First-principles data

Within DFT (r2SCAN), an interstitial hydrogen atom in zinc-blende ZnTe (charge -1, C2v symmetry, local vibrational mode: the 4th highest of 4, mostly of atoms other than the defect's H) (remark: may lie within the host's longitudinal optical band) is found to have a mode frequency (harmonic) of 208 cm-1.
An ordered monolayer of the carboxylic acid C8H8O2 (R-COOH → RCOO* + ½ H2, R = benzyl) on adsorbate-free W(110) surface (surface density 4.72 molecules per nm², 2 in each cell) was studied in r²SCAN+rVV10 on rev-vdW-DF2 geometries (remark: not checked against measurements; a carboxylate has bent over, and binds through its carbon too), where its reaction energy per molecule relative to the uncoated surface and gas-phase molecules (negative = favorable) equals -2.79 eV.
Within HSE06 on r²SCAN geometries, an O atom (bonded to 2 In and 1 Zn; 2.69 Å from the defect) at an O vacancy (charge 0; the missing O was bonded to 3 In and 1 Zn; nearest metals In at 1.8 Å, In at 2.0 Å, Zn at 2.5 Å, In at 2.7 Å and In at 3.5 Å) in amorphous In-Zn oxide (In:Zn = 1:3) (remark: such values missed their lab check; a learned potential made the glass; it may ionize in a larger cell) is found to have a ¹⁷O quadrupole coupling constant (C_Q) of -2.80 MHz.
The etch step *TaF2 + *F → TaF3(g) (the Ta is an adatom, and takes F from the terrace) on Ta(110) with 0.8 F/nm² on the terrace (surface unit cell of 1.23 nm²) was studied in r²SCAN+rVV10, where its zero-point correction to the activation barrier equals -0.02 eV.
Within HSE06 on r²SCAN+rVV10 geometries, ZrO2 (polar orthorhombic, No. 29) doped with La and Nb on 6.25% and 6.25% of the cation sites respectively ((001) film, +2% biaxial strain, Zr28La2Nb2O64 SQS cell, homogeneous polarization switching via the tetragonal phase) (remark: the tetragonal structure is no minimum here, so the path may pass by others) is found to have a calculated electronic band gap (at the transition state) of 4.9 eV.
interstitial O near the Al2O3/GaN(0001) interface (0.2 Å into the amorphous Al2O3 from interface 2, the N face, (000-1), of GaN against Al2O3, bonded to 3 Al at charge 0, bonded to 4 Al at charge -2) was studied in HISS (remark: one site in one model; the defect moves or rebonds away from this site; its depth differs with its charge; the same calculation in HSE06 missed its lab check), where its (0/-2) charge transition level above the VBM of GaN equals 2.46 eV.
Within r²SCAN+rVV10, a gain peak (mostly the bend of NH bonded to two Si) in the infrared difference spectrum (after less before, reacting groups only, field normal to the surface, 20 cm-1 line width) of the step N-H* + SiMe3(NMe2) → N-SiMe3* + HNMe2 on β-Si3N4(10-10) with 4.5 NH2/nm² and 4.5 NH/nm² (1.3 nm² supercell) (remark: such values missed their lab check in r2SCAN+rVV10; the product may have lower forms) is found to have a harmonic normal-mode frequency of 1280 cm-1.
Si3Ge (P-4m2) with B on 1.04% of the Si sites (3.8×10²⁰ cm⁻³) (ordered alloy, periodic array of neutral dopants, site beside 4 Si, at the undoped r2SCAN lattice, site symmetry -42m, no spin-orbit coupling) was studied in DFT (r2SCAN) (remark: the same calculation in HSE06 missed its lab check; another form is close in energy, and other methods may prefer it), where its conductivity effective mass along c for the undoped host with rigid bands at the same hole concentration equals 0.322 m0 and its hole optical effective mass perpendicular to c from the rigid bands of the pristine host at equal carrier density equals 0.325 m0.
Gallium impurity atoms dissolved in Ti5Si3 (pentatitanium trisilicide) [P63/mcm] (chemical-potential range limited by precipitation of the pure elements or by vacancies forming spontaneously, without other compounds as competing phases) was studied in PBEsol on r²SCAN geometries (remark: the same calculation in r2SCAN missed its lab check; this route is in doubt), where its Q (V_Ti mechanism, equilibrium, Ti-rich, from the most stable site) equals 8.15 eV and its equilibrium activation energy Q for diffusion via Ti vacancies in the Si-rich limit, measured from its lowest-energy site equals 3.89 eV.
Within B3LYP-D4/C-PCM with no outer waters, [NbO(H3SiO4)2(OH)(H2O)2](aq) (distorted octahedral, singlet, ligand bound by 2 O, protonated at O ×6; ligand, in any protonation state: silicate) is found to have a minimum bond distance r(Nb–O_lig) of 1.949 Å, a longest Nb–O(L) distance of 1.977 Å, a d(Nb–O_oxo) of 1.731 Å, a Nb–OOH distance of 1.986 Å, a shortest bond distance between niobium and an aqua ligand of 2.251 Å and a length of the longest niobium–water bond of 2.480 Å.
Manganese incorporated on the gallium sublattice in 3C-gallium monophosphide (total spin moment of 4 μB in the 0 charge state and 5 μB in the -1 charge state) was studied in HISS + one-dimensional multiphonon theory with HSE06 coupling (remark: from an extrapolated curve; other routes probably dominate; such values missed their lab check badly, and real capture can be far faster), where its hole capture cross-section σp at 300 K via direct multiphonon emission, defect charge q = -1 before capture equals 5.6e-14 cm².
Within DFT (r2SCAN), O on As's site in zinc-blende AlAs [F-43m] (charge -1, Cs symmetry, local vibrational mode: the 7th highest of 8, mostly of atoms other than the defect's O, in a phonon gap) (remark: its lab check passed, but had no case like this) is found to have a ν_harm(¹⁸O) − ν_harm(¹⁶O) for isotopic substitution of the defect O of -0.9 cm-1.
A surface Ru atom (bonded to H and 9 Ru; level with the adsorbate-free surface's top heavy atom) beside intact adsorbed (3-aminopropyl)triethoxysilane on bare Ru(0001) slab (surface coverage 0.63 nm⁻²) was studied in RPBE ΔSCF on r²SCAN+rVV10 geometries (remark: its lab check passed, but had no case like this), where its EB(Ru 3d5/2) (EF = 0, calibrated to one experimental line) equals 279.66 eV and its Ru 3d5/2 relative binding energy (substrate line set to zero) equals -0.34 eV.
the reaction Si3H8* + I* → SiH3SiH2SiH2* + HI* on Si-terminated tetragonal MoSi2(112) precovered with 5.6 I per nm² (1.24 nm² cell) was studied in RPBE//rev-vdW-DF2 (remark: the surface itself rearranges; the layer rearranges into a higher form than its reference, and a lower one may exist; the barrier may be far too high, as the path may not begin at the reactant's lowest pose; the search may have missed a lower arrangement of the layer), where its reaction barrier referenced to the separately adsorbed reactants equals 1.89 eV and its activation barrier for the back reaction starting from separately adsorbed products equals 1.12 eV.
The reaction S-S + H2 → S-H + H-S of one molecule with one S-S bond in GeS2 glass (mean value for 2 representative bonds) was studied in r²SCAN+rVV10 (remark: barely checked against measurements; a learned potential made the glass; probably about 0.2 eV too low, to judge by coupled cluster on molecules; many such bonds gave no path; at some sites it includes a lasting rearrangement of the glass), where its TS energy (relative to the isolated molecule and bare glass) equals 2.06 eV.
Within transition-state theory on r²SCAN+rVV10, the etch step F2(g) → F (on the site's own Si and its neighbour Si) + F (on the site's own Si), with the surface's Si-Si parted (the first reaction of F2 near the Si-Si back bond of (*Si)(*SiF)SiF2; once the site has reacted with 1 F2) on F-terminated Si(110) (one F per surface Si atom) (1.25 nm² supercell) (remark: this method missed its lab check on barriers; another bond may react more easily) is found to have a log₁₀ of the barrier-crossing rate (s⁻¹ per free site) from the gas phase at 25 °C and 1 Torr of 5.0, a log₁₀ of the barrier-crossing rate (s⁻¹ per free site) from the gas phase at 250 °C and 1 Torr of 4.3, a log₁₀ of the barrier-crossing rate (s⁻¹ per free site) from the gas phase at 600 °C and 1 Torr of 4.2, a base-10 logarithm of the first-order rate constant in s⁻¹ for reaction of the adsorbed reactant at 25 °C of 11.5 and a base-10 logarithm of the first-order rate constant in s⁻¹ for reaction of the adsorbed reactant at 250 °C of 11.8.
Within r²SCAN+rVV10//rev-vdW-DF2, the reaction Rh(EtCp)(cod)* → Rh(cyclo[C(CHCH3)CHCHCHCH])(cod)* + H* on Rh(211) precovered with 1.1 (EtCp) per nm² (1.78 nm² cell, cod: 1,5-cyclooctadiene) (remark: the same calculation in rev-vdW-DF2 missed its lab check on clean surfaces' barriers; the slab's lower magnetic state isn't used) is found to have a transition-state energy referenced to the vapour-phase reactant of -2.65 eV and a ΔETS relative to the clean surface (gas-phase reference for both) of 0.78 eV.
Within DD-r²SCAN, a scandium vacancy in cubic scandium sesquioxide [Ia-3] (Sc site with 6 O ligands, mean bond length 2.12 Å, net spin moment 0 μB when the charge is +1 and 1 μB when it is 0) (remark: the spin is unsure; may be a broken-symmetry spin state; the carrier changes its orbital on the way; from an extrapolated curve; such barriers missed their lab check, and real ones can be far lower) is found to have a classical hole capture barrier at charge 0 from the configuration coordinate diagram of 0.02 eV.
An ordered monolayer of the thiol C6H6S (R-SH → RS* + ½ H2, R = phenyl) on adsorbate-free Re(0001) surface was studied in BEEF-vdW on rev-vdW-DF2 geometries (remark: this kind of calculation missed its lab check; at one density or more, a ring has leant over, and binds through its carbons), where its grafting density σ with minimum energy per molecule (σ = 3.81, 4.36 or 5.08) equals 4.36 molecules/nm².
Be on Ga's site next to interstitial H in zinc-blende GaSb [F-43m] (charge 0, C3v symmetry, local vibrational mode: the highest of 4, mainly a stretch of Sb-H) was studied in DFT (r2SCAN), where its kinetic energy distribution (KED) fraction for the H atom in the defect equals 0.99 and its tilt of the defect H atom's oscillation direction away from ⟨111⟩ equals 0 deg.
Within r²SCAN on rescaled PBEsol geometries, a freestanding 1.1-nm-thick (110)-oriented thin film of Ni (nickel) [Fm-3m] (conduction along [1-10] at 300 K, 9 atomic planes thick) (remark: not checked against measurements) is found to have a ballistic conductance per unit width at E − EF = -0.2 eV of 21.6 G₀/nm, a ballistic conductance per unit width at E − EF = -0.1 eV of 22.2 G₀/nm, a ballistic conductance per unit width at E − EF = +0.1 eV of 22.0 G₀/nm and a ballistic conductance per unit width at E − EF = +0.2 eV of 22.3 G₀/nm.
Within r²SCAN on r²SCAN+rVV10 geometries, a Ta atom (bonded to 5 O, and to O of the surface) of intact adsorbed Ta(OEt)5 on hydroxylated α-Al2O3(0001), with 15.3 bridging OH per nm² (coverage 0.73 per nm²) is found to have a Ta Bader charge (ground state) of 2.94 e, a Bader charge of Ta with the core hole (hole charge included) of 2.78 e and a Bader electron gain ΔN of the adsorbate in response to core ionization (overestimates the transferred charge) of 0.21.
An Al atom (bonded to 4 O at 1.71 to 1.78 Å; 3.0 Å from the defect's centre; 5.8 Å into the amorphous Al2O3 from the interface at the Si face (0001) of 4H-SiC) at an O vacancy (charge +2; 2.9 Å into the amorphous Al2O3 from the interface at the Si face (0001) of 4H-SiC) in a stack of Al2O3 on (0001) 4H-SiC was studied in hybrid DFT (HSE06) (remark: one small model of the interface; includes a wider rearrangement of the stack; atoms move off their sites), where its ground-state intrinsic atomic orbital (IAO) charge on the aluminum atom equals 1.33 e.
Within r²SCAN-D4//ωB97X-D3(BJ), the gas-phase ligand exchange TaCp(CO)4 + AlCl3 → TaCl(CO)4 + AlCpCl2 (remark: not checked against measurements) is found to have a 298 K enthalpy of the transition structure for elementary step 1 of 2 on the singlet PES relative to infinitely separated reactants of 56.3 kJ/mol.
Within DFT (r2SCAN), germanium diffusing by the vacancy mechanism in RuSi (ruthenium monosilicide) [Pm-3m] (on the Si sublattice, in a pair with one Si vacancy) is found to have a QTAIM (Bader) net atomic charge of Ge at the saddle point of 0.40 e, a Ge magnetic moment at the saddle point of 0 μB, a relaxation volume ΔV_rel at the transition state of 3.1 Å³, a shortest Ge–Ru separation in the transition-state geometry of 2.52 Å and a shortest Ge–Si separation in the transition-state geometry of 2.91 Å.
Within DFT (r2SCAN), an In atom (bonded to 5 O; 3.62 Å from the defect) at an O vacancy with one H 2.3 Å away (charge -1; as H on metal; the missing O was bonded to 1 In and 2 Zn; the metals nearest to the vacant site are Zn at 1.5 Å, Zn at 1.6 Å, In at 1.8 Å, In at 3.0 Å and In at 3.7 Å) in amorphous In-Zn oxide (In:Zn = 5:1) (remark: not checked against measurements; a learned potential made the glass; it may ionize in a larger cell; metals trap two of the electrons, and in HSE06 such forms are almost never as stable as charge +1; without the cell's charged background, about 0.2 eV higher per unit of positive charge; with the core hole its sign may differ) is found to have an initial-state In 1s core-level binding energy shift relative to the In average in the defect-free film of 0.02 eV and an In 1s binding energy shift without final-state effects, relative to the same atom in the absence of the defect of 0.08 eV.
Within HSE06-D3(BJ) on r²SCAN+rVV10 geometries, a bilayer of ZrSSe (S-Zr-Se from the bottom) on GaSe in AbbA AbC stacking (sites lettered from the bottom, anions in capitals, strained to a common lattice) (remark: not checked against measurements) is found to have an electrostatic potential step Δφ across the slab (vacuum above minus below) of -153.5 mV.
An interstitial hydrogen atom paired with the vacancy in diamond-cubic germanium [Fd-3m] (at the measured lattice, charge -2, spin 1/2, about Cs symmetry, nucleus: Ge with 3 Ge at 2.47 to 2.54 Å and 1 H at 2.64 Å, with the most spin, mean of 2 alike) was studied in r²SCAN on HSE06 geometries (remark: probably depends on the cell's size; sensitive to the k-mesh; the isotropic part lacks core polarization), where its ⁷³Ge Fermi contact hyperfine interaction equals -154 MHz and its anisotropic ⁷³Ge hyperfine coupling constant b (A∥ = a + 2b) equals -6.44 MHz.
The band of the symmetric C-H stretch of CH3 bonded to Ga (2 modes per cell) at the reacting site after the step O-SiMe3* + GaMe3 → O-GaMe2* + SiMe4 (earlier: SiMe3(NMe2) binds at O-H and loses NMe2 as HNMe2) on hydroxylated α-cristobalite SiO2(101) (single silanols, 4.9 OH/nm²) (1.6 nm² supercell) was studied in DFT-PBEsol (remark: not checked against measurements; the product may have lower forms; rough, from few k-points), where its infrared intensity per cell, sum of the two in-plane polarizations equals 5.1 km/mol.
Within hybrid DFT (HSE06), chlorine incorporated on the carbon sublattice paired with beryllium incorporated on the silicon sublattice in 4H-carborundum (hexagonal C site plus cubic (k) Si site, M(q = 0) = 1 μ_B, M(q = -1) = 0 μ_B) (remark: depends on the cell's size; such energies were too low in their lab check) is found to have a vertical defect-to-conduction-band transition energy, initial charge -1 of 0.83 eV and a vertical optical emission energy, defect to valence band, charge -1 before capture of 2.31 eV.
Within r²SCAN on HSE06 geometries, tantalum incorporated on the hafnium sublattice paired with indium incorporated on the hafnium sublattice in baddeleyite-type hafnium(IV) oxide (charge +1, spin 1/2, about C1 symmetry, nucleus: O with 3 Hf at 2.03 to 2.16 Å, 2.74 Å from the atom with the most spin) (remark: in a test radical the isotropic part was over 25% off the all-electron value) is found to have a ¹⁷O Fermi contact term of -13.5 MHz and an anisotropic part b of the ¹⁷O hyperfine interaction (A∥ = a_iso + 2b) of -14.0 MHz.
Within RPBE//r²SCAN+rVV10, the reaction 1/2 N2(g) → N(surface) on bare Mo(211) following nitrogen adsorption, 6.2 × 10¹⁴ cm⁻² N added (surface unit cell of 0.97 nm²) (remark: r2SCAN+rVV10 missed its lab check; r2SCAN+rVV10's magnetism here may be an artefact) is found to have an integral reaction energy at this coverage, averaged from zero coverage of -1.13 eV and a mean reaction energy between 4.1 nm⁻² and this coverage of -1.03 eV.